DFT results

AlGaB2Sb3As (Pm)
functional: DFT (LDA)
remark: doubtful: it includes the strain energy of another functional's geometry
ΔE_mix vs. Pm AlB3Sb3As and Pm AlGa3Sb3As: 36.05 meV per atom